MVS run on SiTeS4 [P2/m, #10] finished: hole mass (harmonic mean over directions) = 0.349 m_e
PBEsol run on Sr4Po3S [Pm-3m, #221] finished: hole mass (harmonic mean over directions) = 0.266 m_e, shear modulus (Hill average) = 21.38 GPa, Young's modulus (Hill average) = 53.24 GPa, highest zone-centre vibration of the computed cell = 137.6 cm⁻¹, Poisson's ratio (Hill average) = 0.245, longitudinal speed of sound in a polycrystal = 3.293 km/s
mTASK run on SnPbSi2O8 [Cmm2, #35] finished: hole mass (harmonic mean over directions) = 1.715 m_e
GLLB-SC run on ordered CdAs0.25P1.75 [P2, #3] finished: hole mass (harmonic mean over directions) = 0.615 m_e
r2SCAN+D4 run on Rb5AgO2Te [P4/mmm] (remark: doubtful) finished: hole mass (harmonic mean over directions) = 2.100 m_e
PBEsol run on Mg4GeS5 [I4] finished: hole mass (harmonic mean over directions) = 0.237 m_e, shear modulus (Hill average) = 50.43 GPa, Young's modulus (Hill average) = 123.8 GPa, elastic constant C11 = 151.8 GPa, elastic constant C12 = 43.29 GPa
PBEsol run on Pb2Ti3O8 [C2/m, #12] finished: hole mass (harmonic mean over directions) = 0.618 m_e, shear modulus (Hill average) = 40.48 GPa, Young's modulus (Hill average) = 106.3 GPa, Poisson's ratio (Hill average) = 0.313, longitudinal speed of sound in a polycrystal = 4.791 km/s
TASK run on In4GaAl3Sb8 [P-4m2] finished: hole mass (harmonic mean over directions) = 0.138 m_e
TASK run on LaTeF [P-6m2, #187] finished: hole mass (harmonic mean over directions) = 0.434 m_e
PBEsol+D3(BJ) run on Cs2MgPbCl6 [Fm-3m, #225] finished: hole mass (harmonic mean over directions) = 1.540 m_e
vdW-DF3-opt2 run on NaGaGeSe2S2 [C2, #5] finished: hole mass (harmonic mean over directions) = 0.767 m_e, energy of mixing from NaGaGeS4 and NaGaGeSe4 in the I-4 structure = -2.898 meV/atom
r2SCAN run on InGa2B2P5 [R3m] finished: hole mass (harmonic mean over directions) = 0.328 m_e
GLLB-SC run on BeSiSb2 [I-42d, #122] finished: hole mass (harmonic mean over directions) = 0.178 m_e
BEEF-vdW run on Ti2HgI2Br2 [C2/m] (remark: doubtful: it relaxed to a cell whose proportions differ from the given one's by over 8%) finished: hole mass (harmonic mean over directions) = 2.221 m_e, shear modulus (Hill average) = 6.68 GPa, Young's modulus (Hill average) = 16.53 GPa, highest zone-centre vibration of the computed cell = 278.9 cm⁻¹, Poisson's ratio (Hill average) = 0.236, longitudinal speed of sound in a polycrystal = 1.997 km/s
optPBE-vdW run on Zr2TiS3H3I3 [Cm, #8] finished: hole mass (harmonic mean over directions) = 1.226 m_e
PBEsol run on Rb3K3Te2SSe3 [R3, #146] finished: hole mass (harmonic mean over directions) = 1.627 m_e, shear modulus (Hill average) = 7.33 GPa, Young's modulus (Hill average) = 19.00 GPa, highest zone-centre vibration of the computed cell = 343.4 cm⁻¹, energy of mixing from RbKTeSe and RbKSSe in the P3m1 structure = 6.606 meV/atom, Poisson's ratio (Hill average) = 0.296